Within DFT-r2SCAN, manganese iron silicide (MnFe$_{3}$Si$_{8}$) [P4/mmm] (remark: doubtful: the cell isn't fully relaxed) is found to have an electronic density of states near the Fermi level (within about 0.4 eV) of 0.360 states/eV per atom, a spin polarisation near the Fermi level of 6.16 % and a highest spin magnetic moment among all atomic sites of 0.640 μB.
Within N12, Pt2S2SeTe [Cm] is found to have an electronic density of states near the Fermi level (within about 0.4 eV) of 0.223 states/eV per atom.
A neutral Ga vacancy (5-fold site) in Y2AgCu4Ga3 [P-4m2] (30-atom cell) was studied in DFT (LDA), where its electronic density of states near the Fermi level (within about 0.4 eV) equals 0.544 states/eV per atom.
Within DFT-r2SCAN, Zn substituting for Al in Sc3AlO [Pm-3m] (1 in 8) is found to have an electronic density of states near the Fermi level (within about 0.4 eV) of 0.627 states/eV per atom.